Crystal, Case, Functional, Remark, Result
freestanding (100)-oriented antipolar Pbca Hf0.5Zr0.5O2 thin film with a thickness of 6 cation layers, "indexed with a = 10.0 Å, b = 5.2 Å, c = 5.1 Å, alternating Hf/Zr planes, -1.5% in-plane biaxial strain, unpassivated", HSE06 on r²SCAN+rVV10 geometries, not checked against measurements; the k-mesh can miss a band edge, IE (higher-E_vac face) 8.22 eV; ionisation potential referenced to the lower of the two faces' vacuum levels 7.90 eV; EA (higher-vacuum-level surface) 3.11 eV; electron affinity (EA) on the lower-vacuum-level side 2.79 eV; computed E_gap (counting any surface states) 5.11 eV
free-standing (010) slab of polar orthorhombic (Pca21) HfO2 with 6 cation layers, "polar axis: c, biaxial strain: -1.5%, adsorbates: none", HSE06 on r²SCAN+rVV10 geometries, this method missed its lab check; the k-mesh can miss a band edge, mean bulk-based ionization potential (IP) of the top and bottom surfaces 8.79 eV
a free-standing (-111) film of 8 cation layers cut from monoclinic (P21/c) ZrO2, "in-plane lattice relaxed, with areas as cut, bare", one-shot HSE06 on r²SCAN+rVV10 orbitals and geometries, this method missed its lab check; the k-mesh can miss a band edge, mean bulk-based ionization potential (IP) of the top and bottom surfaces 7.89 eV